Calculated properties

We ran G0W0@ωB97X-D3(BJ)//ωB97X-D3(BJ) on gaseous NiF(dmap) (name: (1-dimethylamino-2-propoxo)fluoronickel) (remark: not checked against measurements) and found that its binding energy of the occupied level numbered 43 from the HOMO, degenerate sets counted once is 29.3 eV, its binding energy of the occupied level numbered 44 from the HOMO, degenerate sets counted once is 30.0 eV, its binding energy of the occupied level numbered 45 from the HOMO, degenerate sets counted once is 30.2 eV and its binding energy of the occupied level numbered 46 from the HOMO, degenerate sets counted once is 33.5 eV.